Computed values

| Crystal | Symmetry | Functional | Result |
|---|---|---|---|
| YMn2Cu | #160 | PBEsol | elastic stiffness coefficient c<sub>33</sub> 162.9 GPa; elastic stiffness coefficient c<sub>44</sub> 40.92 GPa; Poisson's ratio (Voigt–Reuss–Hill average) 0.317; longitudinal wave velocity of the polycrystalline aggregate 5.328 km s⁻¹; polycrystalline transverse sound velocity 2.761 km s⁻¹; Debye temperature (elastic) 364.8 K |
| Ti<sub>4</sub>RhPd | P4/mmm, No. 123 | PBEsol | elastic stiffness coefficient c<sub>33</sub> 205.3 GPa; elastic stiffness coefficient c<sub>44</sub> 96.67 GPa; Poisson's ratio (Voigt–Reuss–Hill average) 0.309; longitudinal wave velocity of the polycrystalline aggregate 5.980 km s⁻¹; polycrystalline transverse sound velocity 3.143 km s⁻¹; Debye temperature (elastic) 422.5 K |
| CaPdCuP<sub>2</sub> | I-4m2, No. 119 | PBEsol | elastic stiffness coefficient c<sub>33</sub> 206.9 GPa; elastic stiffness coefficient c<sub>44</sub> 70.14 GPa; polarization-averaged intraband plasma energy 4.523 eV; in-plane Drude plasma frequency 4.451 eV; intraband plasma energy for polarisation parallel to the c axis 4.664 eV; orientation-averaged ρλ product 18.36 10⁻¹⁶ Ω m² |
| SnPbSi | P3m1, No. 156 | HSE06 | elastic stiffness coefficient c<sub>33</sub> 85.88 GPa; elastic stiffness coefficient c<sub>44</sub> 22.58 GPa; Poisson's ratio (Voigt–Reuss–Hill average) 0.275; longitudinal wave velocity of the polycrystalline aggregate 3.545 km s⁻¹; polycrystalline transverse sound velocity 1.975 km s⁻¹; Debye temperature (elastic) 207.5 K |
| SnZnSe<sub>2</sub> | R3m, No. 160 | LDA | elastic stiffness coefficient c<sub>33</sub> 40.42 GPa; elastic stiffness coefficient c<sub>44</sub> 10.83 GPa; Poisson's ratio (Voigt–Reuss–Hill average) 0.272 |
| HfMo2VC4 | I4/mmm | PBEsol | elastic stiffness coefficient c<sub>33</sub> 699.9 GPa; elastic stiffness coefficient c<sub>44</sub> 149.5 GPa; Poisson's ratio (Voigt–Reuss–Hill average) 0.249; longitudinal wave velocity of the polycrystalline aggregate 7.790 km s⁻¹; polycrystalline transverse sound velocity 4.506 km s⁻¹; Debye temperature (elastic) 684.7 K |
| BaZn<sub>3</sub>Ga | I4mm, No. 107 | HSEsol | elastic stiffness coefficient c<sub>33</sub> 69.64 GPa; elastic stiffness coefficient c<sub>44</sub> 34.89 GPa; Poisson's ratio (Voigt–Reuss–Hill average) 0.264; longitudinal wave velocity of the polycrystalline aggregate 3.803 km s⁻¹; polycrystalline transverse sound velocity 2.155 km s⁻¹; Debye temperature (elastic) 256.0 K |
| TlSiTe3 | P-31m | vdW-DF-cx | elastic stiffness coefficient c<sub>33</sub> 51.32 GPa; elastic stiffness coefficient c<sub>44</sub> 11.82 GPa; Poisson's ratio (Voigt–Reuss–Hill average) 0.337 |
| Mo<sub>2</sub>NbRu<sub>2</sub>Cu | P4mm, No. 99 | PBEsol | elastic stiffness coefficient c<sub>33</sub> 328.4 GPa; elastic stiffness coefficient c<sub>44</sub> 124.9 GPa; polarization-averaged intraband plasma energy 6.639 eV; in-plane Drude plasma frequency 7.366 eV; orientation-averaged ρλ product 5.816 10⁻¹⁶ Ω m²; ρλ perpendicular to the c-axis 4.510 10⁻¹⁶ Ω m² |
| KSbSe<sub>2</sub> | R-3m, No. 166 | PBEsol | elastic stiffness coefficient c<sub>33</sub> 58.93 GPa; elastic stiffness coefficient c<sub>44</sub> 24.10 GPa; Poisson's ratio (Voigt–Reuss–Hill average) 0.257; longitudinal wave velocity of the polycrystalline aggregate 3.770 km s⁻¹; polycrystalline transverse sound velocity 2.156 km s⁻¹; Debye temperature (elastic) 233.1 K |
| Ca<sub>2</sub>PtSe | P4/mmm, No. 123 | PBEsol | elastic stiffness coefficient c<sub>33</sub> 123.1 GPa; elastic stiffness coefficient c<sub>44</sub> 18.49 GPa; Poisson's ratio (Voigt–Reuss–Hill average) 0.281; longitudinal wave velocity of the polycrystalline aggregate 3.933 km s⁻¹; polycrystalline transverse sound velocity 2.170 km s⁻¹; Debye temperature (elastic) 247.8 K |
| Ti<sub>2</sub>WRh<sub>3</sub> | P4/mmm, No. 123 | PBEsol | elastic stiffness coefficient c<sub>33</sub> 352.4 GPa; elastic stiffness coefficient c<sub>44</sub> 86.61 GPa; polarization-averaged intraband plasma energy 6.093 eV; in-plane Drude plasma frequency 6.060 eV; intraband plasma energy for polarisation parallel to the c axis 6.159 eV; orientation-averaged ρλ product 6.800 10⁻¹⁶ Ω m² |